Simulation summary

Task: estimate the HSE06 hybrid DFT result for orthorhombic TaSn₂VO₈ (space group Immm, no. 71).
Answer: total magnetic moment per atom 0.17 Bohr magnetons per atom

Q: What does r2SCAN meta-GGA give for half-Heusler YNiBi (space group F-43m) (+2% biaxial strain in the (001) plane)?
A: The softest optical mode frequency at q = 0 (negative if unstable) is 134.4 cm-1.